Calculated properties

formula	case	method	remark	result
adlayer of cod on Al/Cu-terminated η2-CuAl(001) (axes b < c < a)	1.23 nm² cell, cod: 1,5-cyclooctadiene	rev-vdW-DF2	not checked against measurements; the surface itself rearranges	average adsorption energy per adsorbate at a coverage of 3.2 nm⁻² (negative if bound) -1.02 eV
adlayer of chd on Al/Ru-terminated RuAl(110)	1.01 nm² cell, chd: 1,3-cyclohexadiene	optB88-vdW//rev-vdW-DF2	not checked against measurements	average adsorption energy per adsorbate at a coverage of 1.0 nm⁻² (negative if bound) -2.00 eV; average adsorption energy per adsorbate at a coverage of 2.0 nm⁻² (negative if bound) -2.06 eV; average adsorption energy per adsorbate at a coverage of 3.0 nm⁻² (negative if bound) -1.63 eV; average adsorption energy per adsorbate at a coverage of 3.9 nm⁻² (negative if bound) -1.24 eV
CO* on Ir(100)	slab area 1.19 × 10⁻¹⁴ cm² per cell	RPBE//rev-vdW-DF2	a forced packing, past saturation	average adsorption energy per adsorbate at a coverage of 15.1 nm⁻² (negative if bound) -0.90 eV; average adsorption energy per adsorbate at a coverage of 16.8 nm⁻² (negative if bound) -0.53 eV
an adlayer of chd on Rh(100)	1.16 nm² cell, chd: 1,3-cyclohexadiene	optB88-vdW//rev-vdW-DF2	not checked against measurements	average adsorption energy per adsorbate at a coverage of 0.9 nm⁻² (negative if bound) -2.59 eV; average adsorption energy per adsorbate at a coverage of 1.7 nm⁻² (negative if bound) -2.44 eV; average adsorption energy per adsorbate at a coverage of 3.4 nm⁻² (negative if bound) -1.92 eV
NO adlayer on Al-terminated NiAl(100)	slab area 1.0 × 10⁻¹⁴ cm² per cell	RPBE//rev-vdW-DF2	not checked against measurements	average adsorption energy per adsorbate at a coverage of 1.0 nm⁻² (negative if bound) -3.18 eV; average adsorption energy per adsorbate at a coverage of 3.0 nm⁻² (negative if bound) -3.00 eV; average adsorption energy per adsorbate at a coverage of 6.0 nm⁻² (negative if bound) -2.82 eV
CH3 adlayer on Al-terminated Ni2Al3(10-11)	slab area 1.21 × 10⁻¹⁴ cm² per cell	optB88-vdW//rev-vdW-DF2	not checked against measurements	average adsorption energy per adsorbate at a coverage of 10.8 nm⁻² (negative if bound) -1.93 eV